Calculated properties

C4H6N4O3S2 (space group P-1), under an applied pressure of 1 GPa; N12; computed energy band gap 3.3 eV
B1 YSe, uniaxial strain ε = -0.8% along [001]; M06-SX; computed energy band gap 0.0 eV; vs observed: unstrained YSe (Fm-3m): band gap = 0 eV (a metal, no gap)
TiZnGa (space group P63/mmc); HSE12s; computed energy band gap 0.0 eV
FeNiSb (space group P-62m); hybrid DFT (HSE06) (remark: not the ground state); computed energy band gap 0.0 eV
C8H10Sb2 (space group P21/c); r2SCAN+rVV10 (remark: doubtful: the gap is so narrow that the bands may be crossed or inverted); computed energy band gap 0.1 eV
ordered Mg0.6Hg0.4Se0.4Te0.6 (space group Imm2); DFT (PBEsol); computed energy band gap 0.6 eV
Ni2BrCl3 (space group P1), P1 order with 36% unlike pairs; hybrid DFT (HSE06); computed energy band gap 2.4 eV
NaIn2Br3 (space group Immm); HISS+SOC; computed energy band gap 2.4 eV
CaPdSi3 (space group Cmmm); DFT (PBEsol); computed energy band gap 0.0 eV
beta-SnSe, +3% biaxial strain parallel to (001), zero out-of-plane strain; hybrid DFT (HSE06); computed energy band gap 0.7 eV; vs observed: unstrained SnSe (B29, Pnma): band gap = 0.88 eV
Sc3CoGa3Ge2 (space group P-62m), uniaxial strain ε = -1.5% along [1-100]; HSE12s; computed energy band gap 0.0 eV
InSb3S2Te4 (space group Pm); HSE06+D3; computed energy band gap 0.7 eV